Simulation summary

Task: estimate the r2SCAN+SOC result for Ge_Ti in Cr3Si-type PtTi3 (1/24 substitution) (remark: doubtful: it includes the strain energy of another functional's geometry).
Answer: energy of substitution -0.06 eV

Task: estimate the DFT-LDA result for Ge_Si (next to 5 Ni and 4 Pt) in PtNi3Si2 (platinum nickel silicide) in P4mm, no. 99 (1/8 substitution) (remark: doubtful: it includes the strain energy of another functional's geometry).
Answer: energy of substitution 0.95 eV

Q: What does BLYP give for the (001) surface of AuAg3 in Cmcm (9.4 Å film)?
A: The calculated bandgap energy is 0.00 eV.

Task: estimate the r2SCAN+rVV10 result for Al_In (next to 4 P) in Ga2In2P3As in Cm, no. 8 (1/8 substitution).
Answer: calculated largest energy gap near the Fermi level 1.014 eV and calculated occupied-unoccupied gap 1.014 eV

Q: What does r²SCAN give for a L12 Pt3Mg(111) slab (9.0-Å-thick slab)?
A: The vacuum work function is 4.87 eV.

Task: estimate the r²SCAN result for Zn_Al (site 6 of 6) in Al6N2P3As in Cm, no. 8 (1/18 substitution).
Answer: energy of substitution 1.49 eV

Task: estimate the SCAN+rVV10 result for a (100) film of AgBS2 (about 13 Å thick (on the ordered crystal's own axes)).
Answer: electron affinity (EA) 4.27 eV

Q: What does MACE-MPA-0 (machine-learned potential) give for Sc3CuO (scandium copper oxide) in Cmcm, no. 63?
A: The incompressibility is 98 GPa.